First-principles data

* a-InGaZnO$_{4}$ cooled at a rate of 3 × 10¹² K/s, Ga atom (bonded to 5 O; 2.94 Å from the defect) at an O vacancy holding one H (charge +1; as H on metal; the missing O was bonded to 3 In; nearest metals In at 1.9 Å, In at 2.2 Å, In at 2.3 Å, Ga at 2.9 Å and Ga at 3.5 Å): r2SCAN meta-GGA (remark: such values missed their lab check; a learned potential made the glass) quadrupole coupling C_Q of ⁷¹Ga -9.2 MHz, field-gradient asymmetry η 0.77